Simulation summary

According to HSE06, rhombohedral TiMo2Si2C5 (R3m, no. 160) (-2% biaxial strain in the (0001) plane) has an electronic DOS in a window of about ±0.2 eV centered on the Fermi energy of 0.359 states/eV per atom, a total energy per atom referenced to zero strain of 12.31 meV/atom and a direction-averaged in-plane stress σ_ip (positive for tension) of -8.604 GPa.